DFT results

| formula | symmetry | system | method | E_strain [meV per atom] | uniaxial stress σ (positive in tension) [GPa] |
|---|---|---|---|---|---|
| NbAs | I41md, No. 109 | under uniaxial strain of +3% in the [100] direction | DFT (PBE) | 8.056 | 4.892 |